First-principles data

At the DFT-HSE06 level, Ni4AgPdSn8 (space group C2/m) shows a calculated bandgap energy of 0.00 eV.